* Ni3CuFe (space group Imm2): PET-OMat-S (machine-learned potential) K0 174 GPa
* Co7V3 (space group C2/m): r2SCAN cell volume per atom 10.7 Å³/atom
* NiPtF2 (space group R-3m): rev-vdW-DF2 D(E) averaged from about 0.2 eV below to about 0.2 eV above EF 0.632 states/eV per atom, mean Fermi velocity ⟨vF⟩ 2.966 10⁵ m/s, spin polarization near EF 3.63 %, largest atomic spin magnetic moment 1.595 μ_B
* Ni3Co3MoTa (space group Amm2): HSE06 (remark: without LO-TO splitting) highest Γ-point phonon frequency 300 cm-1
* Mo4AlGeC2 (space group P-6m2), -2.4% biaxial strain in the (10-10) plane: PBEsol D(E) averaged from about 0.2 eV below to about 0.2 eV above EF 0.541 states/eV per atom, E(ε) − E(0) 19.35 meV atom⁻¹, direction-averaged in-plane stress σip (positive for tension) -10.13 GPa
* Y2HfN2S2 (space group I4/mmm): MACE-MPA-0 (machine-learned potential) enthalpy of formation -1.78 eV atom⁻¹
* ordered In0.2Ga0.8P0.2As0.8 (space group R3m), at 4 GPa: GW (G0W0 from r2SCAN) calculated lowest direct band-gap energy E_dir 1.312 eV
* ordered Ni3Zn0.5Cd0.5 (space group P-6m2): v2-sregTM net magnetic moment μ 0.33 μB/atom
* Mo3Hg (space group Pm-3n): PBEsol K0 242 GPa
* Mn2Fe3Sn3 (space group Pmmm): mBEEF net magnetic moment μ 1.69 μB/atom
* 2H graphite (C), +0.75% uniaxial strain along [1-100]: r2SCAN+rVV10 E(ε) − E(0) 1.562 meV atom⁻¹, uniaxial normal stress (compression negative) 7.968 GPa
* PtRu9 (space group P-6m2): LAK D(E) averaged from about 0.2 eV below to about 0.2 eV above EF 0.852 states/eV per atom
* Ni2V3GeSi4 (space group Amm2): PBEsol cell volume per atom 12.4 Å³/atom
* rhombohedral In2O3: GW (G0W0 from PBEsol) calculated lowest direct band-gap energy E_dir 2.390 eV; vs measured: In2O3 (Ia-3): band gap = 2.7 eV
* ordered Hf0.5Ti0.5GeO4 (space group Imm2), +1.5% biaxial strain in the (001) plane, other dimensions held: HSE06 mean nearest-neighbour distance 1.911 Å, d_min(Ge–first shell) 1.868 Å, maximum distance from Ge to its first-shell neighbors 2.049 Å
* C12H11Cl3CoN6 (space group P-1), at 1 GPa: PBEsol+DMFT calculated band gap 2.42 eV
* CrTiZrC (space group P-6m2): PBEsol+DMFT calculated band gap 0.00 eV
* BiAlMg2O6 (space group R3): PBEsol unit-cell edge length a 5.175 Å, lattice constant c 13.79 Å, D_calc 5.929 g/cc, mean nearest-neighbour distance 1.972 Å
* GeC (space group R3m): r2SCAN calculated lowest direct band-gap energy E_dir 3.564 eV
* L21 SnMnCu2, spins parallel: LDA largest atomic spin magnetic moment 3.345 μ_B; vs measured: SnMnCu2 (Heusler, Fm-3m): ordered moment = 4.1 μB (for Mn)
* Ni12AlAgCu2 (space group P-1), -1.5% biaxial strain in the (010) plane: PBEsol net magnetic moment μ 0.30 μB/atom
* Co4N (space group Pm-3m), +0.75% biaxial strain in the (001) plane: PBEsol D_calc 8.219 g/cc, mean nearest-neighbour distance 1.997 Å, d_min(Co–first shell) 1.833 Å, maximum distance from Co to its first-shell neighbors 2.623 Å, lattice strain perpendicular to the (001) planes -0.465 %
* NiCu3 (space group P4/mmm): vdW-DF-cx (remark: doubtful: it includes the strain energy of another functional's geometry) enthalpy of formation 0.02 eV atom⁻¹
* Pb3ZnLa5 (space group P6_3/mcm): HSE06 calculated band gap 0.00 eV
* SnZr2HfTe8 (space group P2/m): r2SCAN+rVV10 cell volume per atom 31.7 Å³/atom
* Ir2ZrTiY (space group I-4m2): LAK (remark: doubtful: it includes the strain energy of another functional's geometry) enthalpy of formation -0.90 eV atom⁻¹
* ordered AlP0.4As0.2Sb0.4 (space group Imm2): HSE06 calculated band gap 1.53 eV
* Pb4AsSbBr2 (space group P2/m): PBEsol enthalpy of formation -0.40 eV atom⁻¹
* CePt2Zn3 (space group P6/mmm): PET-OMat-S (machine-learned potential) enthalpy of formation -0.67 eV atom⁻¹
* Mo3HfC2N2 (space group C2/m): PET-OMat-S (machine-learned potential) Hill-averaged shear modulus GH 159.0 GPa, modulus of elasticity (Hill average) 401.3 GPa, ν_VRH 0.262, polycrystalline longitudinal sound velocity 7.069 km/s, transverse acoustic velocity vT in polycrystalline form 4.014 km/s, Debye temperature ΘD from the average sound velocity 599.2 K
* C10H24P2O4 (space group C2/m): rev-vdW-DF2 (remark: doubtful) hole effective mass mh* harmonically averaged over directions 2.842 mₑ
* ordered InAs0.75Sb0.25 (space group R3m): r2SCAN enthalpy of formation -0.34 eV atom⁻¹